Computed values

| Compound | Case | Functional | Remark | Energy of the segregated solute minus that of the solute on a substitutional site in bulk NiSi2 [eV] |
|---|---|---|---|---|
| P_Si at the Σ11 (113)[1-10] symmetric tilt grain boundary in CaF2-type NiSi2 | replacing the least crowded silicon atom, one solute atom for every 0.72 nm² | r2SCAN meta-GGA | not checked against measurements | -0.69 |